HSE06 hybrid DFT run on monoclinic HfO2 (P21/c), F on O's site next to N on O's site, charge -1, spin 1/2, on the O site with 4 Hf at a mean 2.20 Å and the O site with 3 Hf at a mean 2.08 Å, about C1 symmetry finished: total net spin on fluorine atoms = 0.01 electrons, total net spin on hafnium atoms = 0.64 electrons, total net spin on nitrogen atoms = 0.00 electrons, total net spin on oxygen atoms = 0.35 electrons
DD-PBE0 on HSE06 geometries run on wurtzite GaN (#186), complex of a vacant Ga site and N-site F, defect charge 0, electron spin 1/2, point symmetry ~C1 finished: total net spin on fluorine atoms = 0.00 electrons, total net spin on gallium atoms = -0.01 electrons, total net spin on nitrogen atoms = 1.01 electrons
DD-PBE0 on HSE06 geometries run on α-quartz SiO2 (P3221), Ge on Si's site next to interstitial F, charge 0, spin 1/2, about C1 symmetry (remark: HSE06, which gave the structure, may spread the hole too far) finished: total net spin on fluorine atoms = 0.19 electrons, total net spin on germanium atoms = -0.01 electrons, total net spin on oxygen atoms = 0.83 electrons, total net spin on silicon atoms = -0.01 electrons
r2SCAN on HSE06 geometries run on InGaZnO4 (P2/m), Mg on Zn's site next to interstitial F, Ga and Zn ordered in rows, charge 0, spin 1/2, about C1 symmetry (remark: a lower, rearranged state exists) finished: total net spin on fluorine atoms = 0.04 electrons, total net spin on gallium atoms = -0.01 electrons, total net spin on indium atoms = 0.00 electrons, total net spin on magnesium atoms = 0.00 electrons, total net spin on oxygen atoms = 0.96 electrons, total net spin on zinc atoms = 0.02 electrons
PBEsol on HSE06 geometries run on bixbyite In₂O₃ (#206), complex of In-site Mg and O-site F, +1 charge state, spin-1/2, at the In site with 6 O neighbors at an average distance of 2.18 Å, near-C1 symmetry finished: total net spin on fluorine atoms = 0.00 electrons, total net spin on indium atoms = -0.02 electrons, total net spin on magnesium atoms = 0.00 electrons, total net spin on oxygen atoms = 1.02 electrons